Computed values

DFT-HSE06 gives Sn_Al in w-AlN (M_tot = 1 μ_B at q = 0, M_tot = 0 μ_B at q = -1) (remark: one charge is never the lowest (negative U); one vibration describes it poorly; such values missed their lab check) a Huang–Rhys factor on the q = 0 potential energy surface, starting from the q = -1 structure of 33, an effective vibrational quantum ħΩ at charge 0 along the generalized coordinate Q between charge states 0 and -1 of 34 meV, a Huang–Rhys factor on the q = -1 potential energy surface, starting from the q = 0 structure of 25, an effective vibrational quantum ħΩ at charge -1 along the generalized coordinate Q between charge states 0 and -1 of 49 meV and a PL FWHM (0 K, hole capture, initial charge -1) of 0.51 eV.